First-principles data

r2SCAN run on trigonal Fe7Ni2 (No. 164), P_i finished: V(host + one P atom) − V(host) = 16.8 Å3, net spin moment change of the simulation cell after inserting one phosphorus atom = -1.21 Bohr magnetons
r2SCAN run on Ni5Ge2 (P63cm), interstitial P (remark: with one Ge atom pushed out of its site) finished: V(host + one P atom) − V(host) = 9.9 Å3
r2SCAN run on orthorhombic Lu2Mo3O12, P_i finished: V(host + one P atom) − V(host) = -23.7 Å3, net spin moment change of the simulation cell after inserting one phosphorus atom = 1 Bohr magnetons